Relaxed structures from a DFT study of these cases:
- an O vacancy with added S near the interface of amorphous HfO2 on amorphous In2O3
- an O vacancy near the interface of amorphous HfO2 on amorphous In2O3

They can include metastable forms and reference structures, such as a clean host or a free molecule. Learned potentials proposed many of the starting structures, and made any amorphous part.

A periodic cell (Hf40In52O157S, charge +2), relaxed in r2SCAN:
250
Lattice="11 0 0 0 11 0 0 0 26.2338" pbc="T T T"
Hf 5.389 5.583 0.208
O 5.841 9.486 0.175
O 9.528 7.225 0.322
Hf 7.67 8.113 0.304
O 10.873 4.547 0.412
O 0.997 0.848 0.533
O 3.677 6.536 0.483
In 9.781 0.222 0.698
O 7.694 0.806 0.733
In 1.659 5.685 0.782
O 2.632 3.688 0.951
O 2.723 9.748 1.128
In 0.682 2.873 1.343
In 5.681 0.373 1.365
In 4.221 8.337 1.419
O 3.737 1.319 1.557
O 6.266 7.288 1.593
O 8.617 9.355 1.696
O 9.815 1.998 1.922
In 10.672 8.375 1.911
In 7.87 2.964 2.036
O 5.473 4.672 1.996
O 1.484 7.372 2.114
In 2.077 0.206 2.468
O 6.077 2.052 2.607
In 4.166 3.119 2.643
O 0.957 4.839 2.835
O 8.168 4.881 2.865
O 0.133 10.237 3.019
O 1.278 2.003 3.246
O 5.515 10.216 3.18
In 7.383 9.292 3.333
In 6.348 5.995 3.389
O 4.206 7.529 3.414
In 10.054 5.363 3.54
O 10.031 7.48 3.745
In 2.316 6.522 3.797
In 10.194 1.544 3.961
O 8.176 2.198 4.14
O 3.474 4.558 4.111
O 7.094 7.624 4.409
O 2.593 10.621 4.489
In 6.273 1.043 4.578
O 4.292 2.047 4.614
In 1.583 3.639 4.576
O 10.434 3.537 4.803
In 4.157 9.102 4.844
O 7.845 10.568 4.886
In 0.7 9.63 5.001
O 2.176 8.127 5.272
O 6.342 5.048 5.367
O 1.308 5.631 5.507
In 8.164 3.682 5.628
O 9.154 5.545 5.629
In 8.868 7.569 5.555
O 10.62 0.508 5.682
In 4.723 3.745 5.805
In 3.145 0.908 6.122
O 5.024 10.704 6.117
O 6.6 2.426 6.279
O 1.761 2.581 6.374
O 10.272 8.918 6.438
O 4.551 7.939 6.631
In 8.901 10.574 6.661
In 10.778 4.898 6.795
In 2.609 6.764 6.931
In 5.945 6.357 7.148
O 7.529 7.915 7.115
O 4.104 5.225 7.186
In 0.27 1.623 7.514
O 4.131 2.35 7.462
O 9.649 3.18 7.488
O 1.815 10.923 7.581
In 5.639 9.381 7.857
In 5.941 1.422 7.968
O 1.478 5.003 8.068
O 7.335 10.789 8.07
O 10.049 0.146 8.381
O 9.801 6.01 8.424
O 1.508 7.707 8.396
O 7.189 5.144 8.545
In 0.369 9.412 8.505
In 2.902 3.631 8.551
In 8.16 7.241 9.026
O 4.646 10.94 9.011
O 5.924 7.694 9.075
O 1.448 2.156 9.331
In 8.995 3.971 9.372
In 0.6 6.164 9.523
In 2.647 0.364 9.591
O 9.574 8.831 9.589
O 6.445 2.299 9.757
In 8.578 10.867 10.002
O 4.04 4.352 10.059
In 6.057 4.37 10.158
O 1.365 9.939 10.369
O 10.701 4.486 10.461
O 9.36 1.876 10.57
O 6.645 10.035 10.845
In 5.487 0.811 10.976
O 7.931 7.327 11.131
In 5.694 8.002 11.149
In 0.378 2.613 11.164
O 7.92 4.272 11.237
O 3.602 7.402 11.234
O 3.507 1.173 11.351
O 0.586 7.034 11.369
O 5.789 5.873 11.664
In 9.755 8.24 11.658
In 2.019 8.579 11.811
O 1.963 4.183 11.875
In 3.73 5.382 11.924
O 9.031 10.242 12.052
In 8.335 2.56 12.393
O 6.758 1.196 12.542
In 0.253 5.298 12.658
In 7.671 5.853 12.682
O 0.928 1.377 12.864
In 2.964 2.409 13.027
O 10.274 3.515 12.955
O 4.618 3.654 13.078
O 0.204 8.94 13.134
O 9.551 6.701 13.235
O 5.88 8.66 13.186
In 7.198 10.267 13.206
O 3.128 9.081 13.498
In 10.395 10.819 13.529
O 9.241 1.488 14.053
O 7.311 3.551 14.13
O 4.045 6.027 14.096
O 1.657 3.726 14.393
O 6.764 6.069 14.538
O 0.852 6.283 14.466
O 3.679 1.07 14.557
Hf 0.133 2.538 14.688
Hf 5.471 4.327 14.746
Hf 4.519 8.08 14.673
In 2.272 10.482 14.712
O 8.929 9.296 14.81
Hf 10.448 7.736 14.858
O 6.952 0.323 15.186
O 0.521 0.454 15.274
Hf 2.47 5.433 15.394
Hf 7.97 2.254 15.591
O 1.011 8.777 15.597
O 9.732 3.639 15.679
O 3.687 3.866 15.93
O 6.088 8.396 15.902
O 3.803 9.774 16.033
Hf 4.935 0.626 16.128
O 9.249 6.519 16.147
O 3.228 7.22 16.091
O 5.952 2.623 16.211
Hf 7.17 6.864 16.397
O 9.19 0.961 16.641
Hf 8.211 10.184 16.555
O 0.928 2.396 16.702
O 5.733 5.406 16.672
Hf 2.081 8.417 17.201
O 10.2 9.777 17.245
Hf 9.433 4.776 17.274
O 1.832 5.13 17.317
Hf 0.133 0.651 17.487
O 8.067 3.287 17.473
O 6.211 10.729 17.496
O 3.701 1.163 17.619
Hf 2.617 3.167 17.586
O 7.928 8.424 17.747
Hf 6.271 4.027 17.953
O 0.404 7.423 17.998
O 1.728 10.221 18.113
O 7.672 5.676 18.234
O 4.472 3.395 18.53
O 10.672 4.515 18.77
O 2.92 7.432 18.802
Hf 9.96 8.639 18.899
O 8.409 10.458 18.89
O 1.567 1.655 19.035
O 10.15 1.573 19.066
Hf 6.587 9.638 19.075
Hf 1.251 5.923 19.285
Hf 2.969 0.261 19.366
O 2.195 3.939 19.564
O 5.992 7.857 19.683
O 9.113 7.137 19.939
S 3.57 6.484 19.999
Hf 0.3 2.985 20.108
O 6.244 4.393 20.096
O 4.746 10.209 20.086
Hf 7.221 6.335 20.25
Hf 9.007 0.615 20.424
O 10.486 9.927 20.353
Hf 4.228 3.639 20.488
O 7.223 1.719 20.616
O 0.58 7.507 20.63
O 3.842 1.641 20.742
O 7.082 10.171 21.078
O 0.361 4.95 21.152
O 2.009 10.675 21.182
O 9.625 2.504 21.35
O 8.51 5.105 21.363
Hf 4.776 8.312 21.487
Hf 5.675 0.723 21.601
Hf 7.54 3.431 21.833
O 5.656 6.534 21.768
Hf 9.966 6.532 21.838
Hf 0.92 9.085 21.826
O 1.167 2.457 21.942
O 3.314 4.662 21.933
O 7.908 7.585 22.022
O 5.469 2.806 22.191
O 2.962 8.145 22.304
O 9.288 0.123 22.389
O 10.063 8.549 22.719
O 4.246 10.824 22.701
Hf 2.503 1.05 22.797
Hf 8.075 9.537 22.825
Hf 1.388 4.447 22.963
O 0.644 6.441 23.219
Hf 10.25 1.755 23.299
O 6.623 4.709 23.284
O 5.877 8.725 23.255
O 6.75 0.222 23.502
O 8.271 2.683 23.521
Hf 4.547 4.397 23.587
Hf 6.819 6.68 23.55
O 0.844 0.518 23.754
O 3.062 2.79 23.767
O 9.152 6.238 23.898
O 1.198 8.952 23.93
O 10.829 3.622 23.971
Hf 2.676 7.265 24.217
O 4.815 6.351 24.28
O 2.62 5.205 24.378
Hf 4.993 10.273 24.571
Hf 10.473 7.818 24.738
O 8.251 8.779 24.701
O 3.156 0.418 24.833
O 9.389 1.032 25.022
Hf 7.451 1.701 25.12
O 3.529 8.906 25.068
In 9.365 4.636 25.255
O 5.474 1.113 25.546
O 4.977 3.85 25.501
O 7.054 6.386 25.587
O 1.191 7.201 25.646
Hf 1.739 10.154 25.568
In 3.54 2.274 25.84
O 7.881 3.46 26.148
O 10.807 9.504 26.168

A periodic cell (Hf40In52O157S, charge +2), relaxed in r2SCAN:
250
Lattice="11 0 0 0 11 0 0 0 26.2338" pbc="T T T"
Hf 7.731 8.067 0.232
Hf 5.664 5.375 0.327
O 9.534 7.082 0.261
O 5.836 9.396 0.27
O 0.016 4.523 0.383
In 1.849 5.622 0.508
O 3.954 6.338 0.481
O 1.029 0.773 0.606
In 9.822 0.2 0.684
O 7.708 0.866 0.773
O 2.721 3.626 1.009
O 2.774 9.616 1.136
In 4.278 8.201 1.342
In 5.711 0.291 1.417
In 0.744 2.871 1.431
O 3.764 1.219 1.616
O 6.542 7.059 1.587
O 8.665 9.326 1.636
O 9.874 1.977 1.937
In 10.762 8.271 1.878
O 1.556 7.167 2.009
In 7.886 2.844 2.075
O 5.604 4.53 2.117
In 2.099 0.113 2.472
O 6.08 1.957 2.674
In 4.186 3.026 2.708
O 0.954 4.687 2.891
O 0.208 10.104 3.04
O 8.182 4.674 3.167
O 5.605 10.139 3.246
O 1.325 1.915 3.315
In 7.509 9.238 3.319
O 4.316 7.425 3.352
In 6.335 5.995 3.46
In 10.122 5.33 3.598
In 2.373 6.395 3.734
O 10.028 7.434 3.697
In 10.251 1.476 3.987
O 8.218 2 4.125
O 3.492 4.506 4.137
O 7.131 7.617 4.44
O 2.663 10.556 4.522
In 6.308 0.945 4.626
In 1.586 3.576 4.637
O 4.312 2.007 4.668
In 4.239 9.038 4.798
O 10.41 3.453 4.89
O 7.897 10.448 4.942
In 0.772 9.562 5.019
O 2.246 8.027 5.178
In 8.139 3.716 5.362
O 6.326 5.076 5.413
O 1.288 5.588 5.507
In 8.899 7.556 5.583
O 10.71 0.455 5.714
O 9.19 5.539 5.664
In 4.755 3.72 5.833
O 5.079 10.691 6.139
In 3.191 0.868 6.159
O 6.659 2.448 6.24
O 1.828 2.572 6.442
O 10.339 8.868 6.452
O 4.575 7.938 6.621
In 8.976 10.543 6.679
In 10.775 4.86 6.845
In 2.603 6.742 6.907
O 7.558 7.934 7.143
O 4.11 5.219 7.204
In 5.956 6.37 7.189
O 4.192 2.352 7.49
In 0.311 1.63 7.562
O 9.775 3.161 7.643
O 1.868 10.933 7.645
In 5.667 9.409 7.85
In 6.023 1.471 7.968
O 1.488 5.037 8.11
O 7.388 10.819 8.084
O 10.097 0.132 8.405
O 1.564 7.729 8.405
In 2.935 3.659 8.529
O 9.814 6.032 8.451
O 7.187 5.196 8.608
In 0.42 9.422 8.552
O 4.688 10.985 9.031
In 8.183 7.272 9.054
O 5.925 7.734 9.083
O 1.497 2.2 9.379
In 9.004 4.031 9.406
In 2.683 0.406 9.641
In 0.612 6.224 9.555
O 9.627 8.819 9.617
O 6.485 2.345 9.772
In 8.61 10.905 9.979
O 4.022 4.349 10.105
In 6.046 4.407 10.199
O 1.38 9.992 10.428
O 10.679 4.607 10.548
O 9.398 1.927 10.615
O 6.658 10.054 10.871
In 5.51 0.846 10.969
In 5.681 8.031 11.145
In 0.395 2.749 11.156
O 3.591 7.443 11.224
O 7.929 7.384 11.16
O 7.916 4.336 11.271
O 3.535 1.181 11.422
O 0.606 7.099 11.423
O 5.777 5.915 11.7
In 9.768 8.262 11.717
In 3.706 5.442 11.933
In 2.037 8.625 11.852
O 1.935 4.261 12
O 9.064 10.279 11.971
In 8.316 2.62 12.395
O 6.775 1.224 12.539
In 7.686 5.933 12.71
O 0.933 1.501 12.833
In 0.214 5.413 12.782
In 2.957 2.473 13.047
O 10.248 3.598 13.014
O 4.593 3.719 13.073
In 7.211 10.261 13.139
O 5.837 8.686 13.178
O 0.211 9.043 13.232
O 9.552 6.794 13.322
In 10.435 10.981 13.318
O 3.146 9.136 13.529
O 9.18 1.518 14.033
O 3.986 6.129 14.127
O 7.266 3.603 14.155
O 1.577 3.822 14.54
O 6.723 6.155 14.539
O 0.813 6.449 14.597
O 8.744 9.303 14.618
O 3.549 1.177 14.668
Hf 0.074 2.6 14.685
Hf 5.44 4.42 14.731
Hf 4.54 8.141 14.683
In 2.231 10.529 14.726
Hf 10.468 8 15.014
O 6.783 0.331 15.132
O 0.406 0.495 15.166
Hf 2.42 5.557 15.472
Hf 7.86 2.242 15.571
O 9.662 3.59 15.723
O 1.162 8.923 15.677
O 3.694 3.969 15.872
O 6.184 8.506 15.867
O 3.816 9.82 16.045
Hf 4.901 0.646 16.16
O 5.871 2.627 16.219
O 9.238 6.538 16.228
O 3.277 7.276 16.239
Hf 7.162 6.88 16.418
Hf 8.004 10.066 16.387
O 8.971 0.856 16.592
O 5.739 5.424 16.653
O 0.866 2.25 16.802
O 10.042 9.501 16.863
Hf 10.876 0.533 17.277
Hf 9.351 4.75 17.286
O 1.737 5.002 17.343
Hf 2.253 8.61 17.32
Hf 2.626 3.077 17.391
O 7.988 3.25 17.485
O 6.187 10.77 17.544
O 3.612 1.143 17.671
O 7.903 8.431 17.726
Hf 6.199 4.038 17.965
O 0.588 7.565 18.037
O 1.455 10.536 18.057
O 7.633 5.652 18.24
O 4.37 3.461 18.484
O 10.607 4.503 18.782
Hf 9.883 8.637 18.774
O 8.573 10.453 18.786
S 3.63 6.455 18.966
O 10.425 1.427 19.123
O 3.223 9.111 19.079
Hf 6.703 9.704 19.101
Hf 1.07 5.927 19.243
O 6.018 7.88 19.345
Hf 3.012 0.11 19.404
O 2.054 2.761 19.422
O 2.892 5.236 19.823
O 9.071 7.182 19.878
O 6.125 4.398 20.092
Hf 0.202 2.979 20.211
Hf 7.151 6.358 20.226
O 4.968 10.275 20.226
O 10.467 9.832 20.29
Hf 9.05 0.55 20.469
Hf 4.11 3.478 20.472
O 7.23 1.697 20.602
O 0.53 7.399 20.609
O 3.934 1.493 20.702
Hf 4.319 8.199 20.663
O 0.37 4.868 21.125
O 7.333 10.188 21.054
O 8.491 5.063 21.239
O 1.926 10.763 21.179
O 9.56 2.44 21.361
O 5.477 6.767 21.462
Hf 5.731 0.669 21.664
Hf 0.863 9.071 21.712
Hf 7.467 3.429 21.804
Hf 9.911 6.492 21.832
O 1.077 2.403 22.036
O 3.19 4.394 22.012
O 7.852 7.491 22.019
O 2.817 8.075 21.98
O 5.42 2.744 22.2
O 9.383 0.072 22.422
O 10.042 8.471 22.636
O 4.24 10.885 22.794
Hf 2.452 0.997 22.914
Hf 8.099 9.49 22.884
Hf 1.337 4.392 23.03
O 6.46 4.782 23.085
O 0.718 6.421 23.136
Hf 10.223 1.749 23.348
Hf 6.446 6.783 23.369
O 6.803 0.277 23.526
O 8.193 2.743 23.531
O 6.133 8.823 23.531
Hf 4.471 4.297 23.593
O 1.192 9.006 23.791
O 0.804 0.553 23.901
O 3.004 2.714 23.896
O 9.305 6.223 23.893
O 4.529 6.362 23.866
O 10.747 3.631 23.995
Hf 2.629 7.258 23.958
O 2.51 5.168 24.497
Hf 5.021 10.231 24.578
Hf 10.489 7.825 24.68
O 8.568 8.929 24.788
O 3.137 0.336 24.93
O 3.545 8.817 24.936
O 9.347 1.114 25.077
Hf 7.415 1.761 25.139
In 9.411 4.719 25.347
O 6.896 6.513 25.364
O 5.037 3.791 25.478
O 5.488 1.055 25.6
O 1.298 7.325 25.573
Hf 1.774 10.007 25.592
In 3.556 2.178 25.911
O 7.803 3.62 26.221
O 10.855 9.438 26.228

A periodic cell (Hf40In52O157S, charge +1, net moment 1 μB), relaxed in r2SCAN:
250
Lattice="11 0 0 0 11 0 0 0 26.2338" pbc="T T T"
O 10.901 9.5 0.082
Hf 5.36 5.517 0.168
O 5.861 9.522 0.217
O 9.527 7.221 0.336
Hf 7.735 8.228 0.31
O 10.951 4.566 0.401
O 1.104 0.823 0.522
In 9.809 0.244 0.57
O 7.729 0.862 0.635
O 3.766 6.567 0.626
In 1.699 5.749 0.837
O 2.713 3.71 0.945
O 2.88 9.687 1.241
In 5.739 0.388 1.346
In 0.77 2.891 1.356
O 3.783 1.312 1.543
In 4.442 8.341 1.561
O 8.687 9.448 1.732
O 9.911 1.971 1.824
O 6.519 7.511 1.861
In 7.957 2.908 1.98
O 5.539 4.733 1.992
In 10.673 8.438 2.025
O 1.444 7.375 2.238
In 2.181 0.198 2.517
O 6.114 2.089 2.548
In 4.207 3.133 2.635
O 1.025 4.828 2.847
O 8.245 4.771 2.941
O 1.377 1.998 3.244
O 5.613 10.201 3.178
O 0.233 10.271 3.156
In 6.495 5.955 3.427
In 7.428 9.108 3.367
O 4.253 7.501 3.506
In 10.133 5.359 3.584
O 9.889 7.462 3.737
In 10.285 1.39 3.86
In 2.362 6.507 3.882
O 8.254 2.006 4.014
O 3.498 4.521 4.149
In 6.363 0.959 4.506
O 2.723 10.581 4.514
O 4.384 2.008 4.588
O 10.427 3.423 4.65
In 1.567 3.63 4.633
O 7.092 7.547 4.62
In 4.252 9.056 4.933
O 7.904 10.432 4.913
In 0.852 9.679 5.155
O 6.443 4.969 5.371
O 2.251 8.093 5.389
In 8.335 3.556 5.489
O 1.276 5.597 5.562
O 10.693 0.515 5.696
O 9.252 5.478 5.666
In 8.954 7.513 5.68
In 4.809 3.715 5.776
In 3.25 0.901 6.115
O 5.136 10.688 6.15
O 6.731 2.356 6.178
O 1.85 2.562 6.402
O 10.37 8.899 6.481
O 4.644 7.907 6.7
In 8.994 10.558 6.65
In 10.773 4.955 7.033
In 2.666 6.728 7.049
In 6.07 6.326 7.089
O 4.219 5.19 7.219
O 7.608 7.894 7.23
O 4.25 2.341 7.43
O 9.657 3.098 7.375
In 0.353 1.581 7.515
O 1.901 10.863 7.515
In 6.037 1.347 7.828
In 5.781 9.305 7.903
O 1.606 5.01 8.121
O 7.439 10.757 8.088
O 10.097 6.465 8.327
O 10.16 0.083 8.389
In 2.998 3.589 8.525
O 7.307 5.136 8.568
O 1.702 7.667 8.614
In 0.352 9.217 8.579
O 4.746 10.935 8.961
In 8.272 7.141 9.127
O 5.984 7.614 9.14
O 1.558 2.114 9.326
In 8.707 3.477 9.297
In 2.691 0.267 9.528
O 6.65 2.387 9.558
In 0.728 6.02 9.727
O 9.559 8.839 9.709
O 10.496 4.287 9.9
In 8.675 10.802 9.987
O 4.076 4.123 10.186
In 6.059 4.496 10.159
O 1.387 9.927 10.394
O 9.334 1.805 10.595
In 5.629 0.841 10.804
O 6.691 10.021 10.856
In 0.39 2.832 11.054
O 7.915 7.291 11.234
O 3.581 7.385 11.183
In 5.679 7.981 11.166
O 3.644 1.006 11.277
O 7.855 4.297 11.284
O 1.661 4.734 11.482
O 0.431 7.115 11.459
O 5.725 5.866 11.755
In 9.695 8.266 11.824
In 2.014 8.548 11.831
In 3.644 5.372 11.936
O 9.058 10.289 12.051
In 8.321 2.615 12.38
O 6.719 1.27 12.497
O 1.05 1.641 12.731
O 10.243 3.669 12.831
In 7.609 5.859 12.822
In 3.123 2.106 12.948
In 0.222 5.502 12.938
O 4.444 3.634 13.115
In 7.186 10.308 13.123
O 5.894 8.685 13.183
O 0.308 9.03 13.271
O 9.457 6.792 13.448
O 3.182 8.844 13.57
In 10.336 10.823 13.597
O 9.27 1.564 13.973
O 3.923 6.038 14.093
O 7.263 3.631 14.191
O 1.553 4.05 14.207
O 3.684 0.869 14.514
Hf 0.195 2.649 14.509
O 6.437 6.193 14.61
O 8.929 9.447 14.639
Hf 4.702 7.982 14.692
In 2.246 10.287 14.695
Hf 5.364 4.317 14.788
O 0.744 6.469 14.759
O 6.916 0.293 15.119
O 0.596 0.573 15.138
Hf 10.338 7.912 15.174
Hf 7.957 2.174 15.536
Hf 2.407 5.537 15.462
O 9.707 3.502 15.624
O 1.035 8.916 15.816
O 3.597 3.892 15.908
O 6.521 8.492 15.876
O 3.916 9.677 16.005
Hf 4.947 0.552 16.117
O 5.899 2.527 16.162
O 9.096 6.303 16.162
O 3.389 7.186 16.25
O 9.2 0.682 16.545
O 0.978 2.541 16.544
Hf 8.027 10.016 16.491
Hf 7.134 6.734 16.602
O 5.76 5.225 16.747
O 9.551 8.688 17.015
Hf 0.132 0.902 17.35
Hf 9.408 4.613 17.263
Hf 2.345 8.523 17.296
O 8.074 3.052 17.427
O 1.775 5.132 17.353
O 3.59 1.129 17.475
O 6.229 10.663 17.522
Hf 2.607 3.24 17.601
Hf 6.316 3.841 18.015
O 1.217 10.362 18.034
O 0.774 7.507 18.158
O 7.779 5.411 18.275
O 6.802 7.75 18.417
O 4.446 3.284 18.551
O 10.668 4.509 18.762
O 8.457 10.112 18.78
O 1.504 1.772 18.916
O 3.362 9.29 18.864
O 10.067 1.605 18.972
Hf 10.224 8.672 19.027
Hf 2.923 0.311 19.232
Hf 6.486 9.599 19.225
Hf 1.236 5.903 19.38
S 3.63 6.495 19.51
O 2.162 3.988 19.598
O 9.064 7.332 19.886
O 6.188 4.46 20.003
O 4.895 10.717 20.031
Hf 0.244 3.007 20.085
Hf 7.072 6.52 20.186
Hf 8.918 0.58 20.348
O 10.501 10.113 20.429
O 7.184 1.853 20.488
Hf 4.149 3.825 20.477
O 5.722 8.203 20.602
O 0.465 7.659 20.669
O 3.616 1.757 20.824
Hf 3.833 8.709 20.765
O 7.214 10.345 21.03
O 2.286 10.4 21.024
O 0.297 5.042 21.15
O 8.445 5.234 21.228
O 9.568 2.537 21.252
Hf 5.684 0.852 21.567
Hf 7.509 3.547 21.722
Hf 9.873 6.65 21.835
O 1.093 2.562 21.935
O 5.707 6.006 21.897
O 3.138 4.681 21.972
O 7.835 7.628 22.025
Hf 0.805 9.331 22.007
O 5.415 2.945 22.088
O 9.156 0.223 22.335
O 2.702 8.076 22.276
Hf 2.562 1.113 22.664
O 4.281 10.84 22.663
O 9.979 8.607 22.757
Hf 8.015 9.594 22.89
O 0.746 0.308 23.02
Hf 1.286 4.514 22.983
Hf 10.225 1.786 23.141
O 0.499 6.458 23.304
O 8.211 2.715 23.394
O 6.639 4.714 23.356
O 6.733 0.321 23.467
Hf 4.47 4.465 23.523
Hf 6.743 6.772 23.565
O 6.159 8.787 23.645
O 3.046 2.773 23.761
O 9.026 6.312 23.927
O 10.748 3.621 23.963
O 1.144 9.002 24.045
Hf 2.65 7.286 24.191
O 4.732 6.382 24.275
O 2.554 5.226 24.401
Hf 5.021 10.261 24.529
O 2.982 0.392 24.744
Hf 10.451 7.872 24.789
O 8.536 9.044 24.841
O 9.43 1.106 24.92
Hf 7.45 1.755 25.032
O 3.57 8.895 25.032
In 9.408 4.707 25.278
O 4.95 3.844 25.422
O 5.446 1.113 25.505
O 6.927 6.554 25.647
O 1.259 7.281 25.71
In 3.518 2.221 25.806
Hf 1.862 10.027 25.754
O 7.885 3.52 26.096

A periodic cell (Hf40In52O157S, charge +1, net moment 1 μB), relaxed in r2SCAN:
250
Lattice="11 0 0 0 11 0 0 0 26.2338" pbc="T T T"
O 5.917 9.459 0.065
Hf 5.393 5.585 0.257
O 9.533 7.193 0.273
Hf 7.648 8.111 0.276
O 10.939 4.573 0.41
O 1.024 0.828 0.525
O 3.721 6.587 0.524
In 9.817 0.216 0.688
O 7.722 0.795 0.72
In 1.708 5.726 0.815
O 2.677 3.699 0.96
O 2.763 9.716 1.1
In 5.708 0.335 1.33
In 0.727 2.885 1.348
O 3.765 1.296 1.54
O 6.297 7.264 1.608
In 4.285 8.357 1.575
O 8.62 9.313 1.68
O 9.849 2.008 1.879
In 10.666 8.356 1.916
In 7.886 2.943 2.039
O 5.492 4.637 2.016
O 1.501 7.395 2.165
In 2.104 0.179 2.449
O 6.09 1.992 2.599
In 4.165 3.082 2.671
O 0.989 4.856 2.859
O 8.186 4.867 2.851
O 5.425 9.961 2.959
O 0.128 10.25 2.993
O 1.333 1.997 3.231
In 7.371 9.228 3.328
In 6.364 5.959 3.428
O 4.224 7.411 3.507
In 10.067 5.355 3.569
O 10.06 7.482 3.775
In 10.23 1.501 3.91
In 2.291 6.487 3.866
O 8.199 2.152 4.107
O 3.47 4.501 4.155
O 7.146 7.577 4.441
O 2.604 10.575 4.474
In 6.314 1.064 4.591
O 4.335 2.002 4.624
In 1.552 3.626 4.623
O 10.42 3.487 4.726
In 4.142 9.036 4.893
O 7.794 10.538 4.865
In 0.7 9.604 4.987
O 2.165 8.098 5.338
O 6.366 5.014 5.388
In 8.248 3.627 5.615
O 9.188 5.51 5.641
O 1.294 5.593 5.584
In 8.913 7.537 5.628
O 10.636 0.497 5.659
In 4.734 3.73 5.817
In 3.16 0.866 6.121
O 5.038 10.661 6.106
O 6.646 2.415 6.275
O 1.792 2.546 6.39
O 10.292 8.934 6.453
In 8.916 10.579 6.632
O 4.559 7.9 6.676
In 10.752 4.968 6.962
In 2.607 6.755 7.035
In 5.987 6.334 7.144
O 7.527 7.905 7.15
O 4.147 5.191 7.26
O 9.625 3.149 7.43
In 0.298 1.6 7.515
O 4.159 2.325 7.459
O 1.835 10.905 7.618
In 5.959 1.388 7.927
In 5.679 9.337 7.87
O 1.531 5.029 8.146
O 7.354 10.768 8.064
O 10.032 6.459 8.263
O 10.067 0.137 8.372
In 2.945 3.625 8.548
In 0.351 9.332 8.547
O 7.272 5.142 8.579
O 1.651 7.732 8.596
O 4.678 10.95 9.029
In 8.235 7.195 9.054
O 5.943 7.653 9.112
O 1.48 2.179 9.356
In 8.714 3.529 9.353
In 2.636 0.357 9.611
O 6.618 2.371 9.65
In 0.635 6.114 9.669
O 9.547 8.874 9.672
In 8.598 10.821 9.979
O 10.419 4.429 10.088
O 4.042 4.162 10.189
In 6.033 4.473 10.164
O 1.301 10.012 10.469
O 9.345 1.815 10.638
In 5.561 0.83 10.904
O 6.671 10.025 10.875
In 0.369 2.89 11.085
O 7.917 7.314 11.167
O 3.582 7.434 11.25
In 5.683 8.011 11.159
O 7.827 4.262 11.308
O 3.578 1.11 11.37
O 0.464 7.157 11.44
O 1.688 4.692 11.576
O 5.731 5.895 11.718
In 9.69 8.276 11.773
In 2.006 8.604 11.829
In 3.658 5.405 11.93
O 9.036 10.282 12.067
In 8.3 2.587 12.424
O 6.729 1.212 12.545
O 0.969 1.588 12.745
In 7.664 5.872 12.714
O 10.247 3.654 12.909
In 0.188 5.499 12.877
In 3.043 2.243 13.052
O 4.488 3.674 13.119
In 10.551 0.028 13.227
O 5.856 8.67 13.201
In 7.201 10.265 13.205
O 0.21 9.056 13.307
O 9.497 6.806 13.387
O 3.122 9.03 13.565
O 9.284 1.55 14.021
O 4.001 6.048 14.117
O 7.251 3.56 14.177
O 1.641 3.864 14.248
O 3.645 0.993 14.615
Hf 0.145 2.63 14.629
O 6.702 6.094 14.551
O 0.784 6.438 14.66
Hf 4.548 8.043 14.676
O 8.71 9.224 14.746
Hf 5.411 4.352 14.774
In 2.253 10.388 14.818
O 0.509 0.5 15.13
Hf 10.446 8.012 15.068
O 6.914 0.366 15.163
Hf 2.409 5.497 15.448
Hf 7.947 2.243 15.585
O 9.736 3.653 15.664
O 1.185 8.803 15.785
O 6.106 8.421 15.921
O 3.623 3.894 15.951
Hf 4.926 0.633 16.183
O 5.915 2.624 16.239
O 3.306 7.184 16.207
O 3.817 9.759 16.162
O 9.27 6.568 16.263
Hf 7.172 6.865 16.407
Hf 8.11 10.13 16.476
O 9.161 0.892 16.59
O 0.941 2.354 16.661
O 5.73 5.391 16.681
O 10.117 9.546 16.947
Hf 0.08 0.627 17.339
Hf 9.425 4.765 17.273
O 1.661 5.079 17.289
Hf 2.315 8.472 17.373
O 8.061 3.265 17.453
O 6.242 10.755 17.496
Hf 2.585 3.215 17.625
O 3.731 1.184 17.667
O 7.874 8.412 17.766
Hf 6.261 4.013 17.965
O 1.623 10.363 18.06
O 7.659 5.651 18.232
O 0.603 7.536 18.17
O 4.429 3.474 18.556
O 10.607 4.443 18.801
Hf 9.906 8.64 18.796
O 8.521 10.444 18.789
O 10.258 1.492 19.04
O 1.698 1.802 19.096
Hf 6.645 9.695 19.092
S 3.429 6.819 19.239
Hf 2.962 0.271 19.387
Hf 1.075 5.882 19.384
O 3.322 8.529 19.408
O 2.237 4.129 19.602
O 6.037 7.914 19.667
O 9.192 7.1 19.876
Hf 0.312 2.949 20.147
O 6.204 4.429 20.088
O 4.917 10.432 20.106
Hf 7.229 6.346 20.234
O 10.494 9.829 20.297
Hf 9.037 0.591 20.407
Hf 4.212 3.64 20.54
O 7.256 1.758 20.58
O 3.822 1.676 20.776
O 0.632 7.384 20.778
O 7.273 10.243 21.01
O 0.313 4.895 21.2
O 2.007 10.689 21.189
O 9.655 2.455 21.323
O 8.514 5.089 21.306
Hf 4.676 8.268 21.331
Hf 5.723 0.735 21.593
O 5.592 6.546 21.671
Hf 7.534 3.445 21.829
Hf 0.93 9.063 21.801
Hf 9.947 6.509 21.88
O 1.179 2.458 21.968
O 3.288 4.677 21.956
O 7.914 7.556 21.965
O 5.48 2.821 22.193
O 2.924 8.008 22.224
O 9.375 0.088 22.359
O 10.071 8.523 22.716
O 4.258 10.893 22.695
Hf 2.525 1.057 22.822
Hf 8.11 9.532 22.784
Hf 1.386 4.424 23.025
O 5.838 8.766 23.066
O 6.607 4.768 23.225
Hf 10.268 1.734 23.306
O 0.596 6.373 23.307
O 6.797 0.196 23.466
O 8.266 2.663 23.486
Hf 6.763 6.742 23.522
Hf 4.544 4.42 23.599
O 0.863 0.522 23.777
O 3.06 2.804 23.79
O 9.121 6.219 23.881
O 1.221 8.941 23.882
O 10.818 3.593 24.006
O 4.786 6.391 24.229
Hf 2.7 7.261 24.194
O 2.628 5.203 24.422
Hf 5.014 10.26 24.527
O 8.181 8.701 24.624
Hf 10.501 7.787 24.734
O 3.176 0.413 24.844
O 9.392 0.995 24.996
O 3.551 8.916 24.978
Hf 7.473 1.699 25.114
In 9.389 4.68 25.303
O 5.502 1.109 25.514
O 5.003 3.869 25.494
O 7.013 6.388 25.556
Hf 1.766 10.123 25.56
O 1.245 7.256 25.663
In 3.573 2.272 25.85
O 7.914 3.45 26.136
O 10.808 9.489 26.133
